First-principles data

(101)-oriented alpha-cristobalite SiO2 with 4.9 Q3 Si-OH surface sites per nm², band of the Si-O stretch of OH bonded to Si (mixed with the motion of the slab's own bonds; one mode per cell) at the reacting site before the step O-HfCl3* + H2 → O-HfHCl2* + HCl (earlier: HfCl4 binds at O-H and loses Cl as HCl), slab model with a cell area of 1.6 nm²
functional: GGA-PBEsol
remark: not checked against measurements; rough, from few k-points
sum of the two in-plane components of the infrared intensity per cell: 22 km/mol